* Pt4SSe5Te2 in P3m1, As substituting for Te (site 1 of 2), 1 in 6: PET-OMat-S (machine-learned potential) (remark: doubtful: it includes the strain energy of another functional's geometry) substitution energy E_sub 0.21 eV
* tetragonal BeZnS2 in I-42d: r2SCAN computed band gap 3.58 eV
* tetragonal SrMnRhGe2 in I-4m2, (1 0 0) surface, 6.2 Å film: r2SCAN N(E) within ~0.2 eV of EF 0.464 states/eV per atom, spin polarization near the Fermi level 3.56 %, maximum site-projected spin moment 3.696 μ_B
* orthorhombic La2Rh4Ga3Al in C222, Hg-on-Ga substitution (HgGa) (5-fold site), 1 in 9: MGGAC N(E) within ~0.4 eV of EF 0.528 states/eV per atom
* orthorhombic ZrPdGe in Pnma, (0 0 1) surface, 7.7 Å film: r2SCAN+D3(BJ)-ATM electron work function 3.63 eV
* tetragonal Ni3Cu in P4/mmm, (1 1 0) surface, 3.5 Å film: vdW-DF-cx N(E) within ~0.2 eV of EF 1.665 states/eV per atom, spin polarization near the Fermi level -78.25 %, maximum site-projected spin moment 0.732 μ_B
* cubic FeRh2In in Fm-3m, (1 1 0) surface, 8.7 Å film: vdW-DF-cx (remark: doubtful: it includes the strain energy of another functional's geometry) γ_surf 1.90 J/m2
* tetragonal MgNi2Al in P4/mmm: PBEsol formation energy per atom -0.42 eV per atom
* tetragonal Ca8AuBi5 in I-4, neutral vacancy on the Bi sublattice (VBi) (site 1 of 2), 28-atom cell: r2SCAN maximum site-projected spin moment 0.107 μ_B
* monoclinic Pd3Au4Cu in C2/m: SCAN+rVV10 (remark: doubtful: the average over energy may be far from the value at the Fermi level itself, and can even change the other way) N(E) within ~0.4 eV of EF 0.535 states/eV per atom
* tetragonal Ta2Ru3Al in P4/mmm, (1 0 1) surface, 11.8 Å film: optB88-vdW electron work function 3.61 eV
* Heusler-type Mn3Si, As-on-Si substitution (AsSi), 1 in 8: r2SCAN (remark: doubtful: the cells may be in different spin or electronic states, so their differences needn't come from the stated change) N(E) within ~0.4 eV of EF 0.549 states/eV per atom, spin polarization near the Fermi level 98.48 %, net magnetic moment of the simulation cell (spin only) 9 μ_B, maximum site-projected spin moment 3.147 μ_B
* trigonal Al4PAsSb2 in P3m1, Ga-on-Al substitution (GaAl) (next to 1 As and 3 Sb), 1 in 36: r2SCAN+D3(BJ)-ATM substitution energy E_sub 0.11 eV
* monoclinic Ag8Al3Ga in Cm: PBEsol cell volume per atom 16.2 Å³ per atom
* A15 Nb3Ge: r2SCAN-L N(E) within ~0.4 eV of EF 1.092 states/eV per atom
* 3R-CuAlO2, (11-20) surface, 8.5 Å film: HSE06 mean nearest-neighbour (NN) spacing 1.828 angstrom, separation of the film's two opposite outermost atomic planes 7.289 angstrom, minimum interatomic distance 1.756 angstrom
* Ni8Ga2Sb, (001)-cut slab, about 11 Å thick (on the ordered crystal's own axes): HSE06 N(E) within ~0.2 eV of EF 0.466 states/eV per atom
* tetragonal Hf4RhAu in P4/mmm, neutral vacancy on the Rh sublattice (VRh), 24-atom cell, from the pure elements: mBEEF (remark: doubtful: it includes the strain energy of another functional's geometry) formation energy E_f 2.75 eV
* monoclinic CoNi2Au3Sn6 in C2/m, (1 0 0) surface, 19.0 Å film: r2SCAN γ_surf 1.17 J/m2
* monoclinic Fe2P2O7 in C2/m: r2SCAN maximum site-projected spin moment 3.692 μ_B
* trigonal Cs3Bi2Br9 in P-3m1, I-on-Br substitution (IBr) (next to 1 Bi), 1 in 18: r2SCAN+D3(BJ) (remark: doubtful: it includes the strain energy of another functional's geometry) substitution energy E_sub 0.44 eV
* MgPbSSe in C2/m: r2SCAN (remark: doubtful) electron effective mass 0.32 mₑ
* Ta4ZnC2P in P-6m2, Si substituting for C, 1 in 8: r2SCAN lattice parameter along the a axis 3.265 angstrom, lattice constant c 12.42 angstrom, ⟨dNN⟩ (dopant site, 6-fold coordination) 2.376 angstrom, relative variation of the volume per atom 3.007 %
* trigonal As in P-3m1, free-standing 2D crystal, 1 layer: HSE06+D3(BJ) IP 5.91 eV
* rhombohedral Bi3Se4 in R-3m, S-on-Se substitution (SSe) (6-fold site), 1 in 16: PET-MAD-S 1.6 (machine-learned potential) (remark: doubtful: it includes the strain energy of another functional's geometry) substitution energy E_sub 0.05 eV
* orthorhombic Sc4ZrNi2Bi in Fmmm, Ag-on-Bi substitution (AgBi), 1 in 4: SevenNet-l3i5 (machine-learned potential) (remark: doubtful: it relaxed to a cell whose proportions differ from the given one's by over 8%) substitution energy E_sub 1.14 eV
* CsAsH in C2/m, (010) surface, 5.6 Å film: HSE06 E_vac − E_CBM 0.75 eV
* rhombohedral perovskite BiAlO3, Cu-on-Al substitution (CuAl), 1 in 8: HLE17 net magnetic moment of the simulation cell (spin only) 2.002 μ_B, maximum site-projected spin moment 0.797 μ_B
* triclinic Ge2ZnO2Br2 in P-1: rev-vdW-DF2 (remark: doubtful) hole eff. mass (directional harmonic avg.) 1.214 mₑ
* tetragonal Ti2InGa in P4/mmm: PBEsol formation energy per atom -0.38 eV per atom
* rhombohedral Sc2NiZn3 in R-3m, neutral antisite Sc on the Zn sublattice (ScZn), 24-atom cell, from the pure elements: PBEsol formation energy E_f 0.78 eV
* cubic Fr2NaAlCl6 in Fm-3m: r2SCAN+rVV10 (remark: doubtful: it includes the strain energy of another functional's geometry) formation energy per atom -2.16 eV per atom